First-principles data

At the PBEsol+DMFT level, VW2Se4Te2 [P3m1] shows a largest long-lived d-shell local moment in the paramagnetic state of 0.791 μ_B, an instantaneous d-shell moment (maximum over sites) of 2.026 μ_B and a mass enhancement m*/m of 1.605. According to PBEsol+DMFT, Ga5FeHf [P4/mmm] has a largest long-lived d-shell local moment in the paramagnetic state of 0.249 μ_B, an instantaneous d-shell moment (maximum over sites) of 1.698 μ_B and a mass enhancement m*/m of 1.217.